DFT results

When a freestanding ZrO2 membrane with (001) faces and 8 cation layers, derived from the polar oIII polymorph (Pca2_1) (c as the polar axis, each termination takes up 2 H2O per cell of area 27 Å², terminations named for their as-cleaved polarity) is calculated with PBEsol on r2SCAN+rVV10 geometries (remark: not checked against measurements; the film left that phase as it relaxed, and what it became depends on the search), the slab energy in excess of the bulk crystal and free H2O at 0 K, divided by the total area of both surfaces is -0.248 J/m² and the total energy referenced to the bulk monoclinic (P21/c) crystal and isolated H2O molecules at T = 0 K is 0.7 meV per cation.

When a free-standing (001) film of 2 cation layers cut from polar orthorhombic (Pca21) Hf0.5Zr0.5O2 (polar axis c, Hf and Zr in alternate planes, with 2 H2O taken up on each face per 26 Å² cell) is calculated with LDA on r2SCAN+rVV10 geometries (remark: not checked against measurements; includes the effect of the field from its faces' net charge; it may have no barrier to the lower form; only metastable), the slab energy in excess of the bulk crystal and free H2O at 0 K, divided by the total area of both surfaces is -0.471 J/m² and the total energy referenced to the bulk monoclinic (P21/c) crystal and isolated H2O molecules at T = 0 K is -344.9 meV per cation.

When a freestanding (001)-oriented antipolar Pbca HfO2 thin film with a thickness of 2 cation layers (10.0 x 5.2 x 5.0 Å reference cell for hkl, uncovered surfaces) is calculated with r2SCAN on r2SCAN+rVV10 geometries (remark: not checked against measurements; the film left that phase as it relaxed, and what it became depends on the search), the surface excess energy per unit area relative to the parent crystal, averaged over both sides is 1.474 J/m², the E_rel (reference: bulk monoclinic P21/c) is 1240.7 meV per cation and the unsigned vacuum potential jump ΔV_vac between opposite faces is 0.00 eV.